Compound  Symmetry  Method  Result
Sr2SnAsP  P21/m  r2SCAN+rVV10  Sn–P nearest-neighbor distance 2.62 angstrom; Sn–As nearest-neighbor distance 2.71 angstrom; Sr–P nearest-neighbor distance 2.92 angstrom
CsNaSr2Cl6  R3  r2SCAN+rVV10  Sr–Cl nearest-neighbor distance 2.84 angstrom; Na–Cl nearest-neighbor distance 2.89 angstrom; Cs–Cl nearest-neighbor distance 3.34 angstrom
monoclinic Zr4Rh  Cc, #9  r²SCAN  Zr–Rh nearest-neighbor distance 2.72 angstrom; minimum Zr–Zr interatomic distance 2.98 angstrom
triclinic C18H12F4I2N2  P-1, #2  r2SCAN+rVV10  C–H nearest-neighbor distance 1.08 angstrom; C–N nearest-neighbor distance 1.33 angstrom; C–F nearest-neighbor distance 1.34 angstrom; minimum C–C interatomic distance 1.38 angstrom; C–I nearest-neighbor distance 2.12 angstrom
orthorhombic La2FeRuSi4  Amm2, #38  r²SCAN  Fe–Si nearest-neighbor distance 2.34 angstrom; Ru–Si nearest-neighbor distance 2.34 angstrom; minimum Si–Si interatomic distance 2.42 angstrom; La–Si nearest-neighbor distance 3.16 angstrom
orthorhombic CdAl4S7  Pmn21, #31  r2SCAN+rVV10  Al–S nearest-neighbor distance 2.18 angstrom; Cd–S nearest-neighbor distance 2.44 angstrom
cubic CuGaSn  F-43m, #216  r²SCAN  Cu–Ga nearest-neighbor distance 2.64 angstrom; Cu–Sn nearest-neighbor distance 2.64 angstrom
tetragonal La2ZnTi3O10  I-4m2, #119  r²SCAN  Ti–O nearest-neighbor distance 1.78 angstrom; Zn–O nearest-neighbor distance 2.04 angstrom; La–O nearest-neighbor distance 2.50 angstrom
trigonal Eu2O2Cl  P-3m1, #164  r²SCAN  Eu–O nearest-neighbor distance 2.33 angstrom; Eu–Cl nearest-neighbor distance 3.12 angstrom
tetragonal VP (vanadium phosphide)  I41md, #109  r²SCAN  V–P nearest-neighbor distance 2.38 angstrom
tetragonal NaAgInF6  P42nm, #102  r²SCAN  In–F nearest-neighbor distance 2.05 angstrom; Ag–F nearest-neighbor distance 2.11 angstrom; Na–F nearest-neighbor distance 2.17 angstrom
trigonal MnCoAs2  P-3m1, #164  r²SCAN  Co–As nearest-neighbor distance 2.41 angstrom; Mn–As nearest-neighbor distance 2.60 angstrom
hexagonal Ce3AlVS7  P63, #173  r²SCAN  Al–S nearest-neighbor distance 2.23 angstrom; V–S nearest-neighbor distance 2.52 angstrom; Ce–S nearest-neighbor distance 2.87 angstrom
monoclinic C7H6AuCl3N2  Cc, #9  r2SCAN+rVV10  N–H nearest-neighbor distance 1.03 angstrom; C–H nearest-neighbor distance 1.08 angstrom; C–N nearest-neighbor distance 1.16 angstrom; minimum C–C interatomic distance 1.38 angstrom; Au–N nearest-neighbor distance 2.09 angstrom; Au–Cl nearest-neighbor distance 2.29 angstrom
orthorhombic La2NiNpS5  Cmc21, #36  r²SCAN  Ni–S nearest-neighbor distance 2.25 angstrom; Np–S nearest-neighbor distance 2.74 angstrom; La–S nearest-neighbor distance 2.92 angstrom
tetragonal La2MgAg4Al3  P-4m2, #115  r²SCAN  Ag–Al nearest-neighbor distance 2.54 angstrom; Mg–Ag nearest-neighbor distance 2.68 angstrom; La–Ag nearest-neighbor distance 3.41 angstrom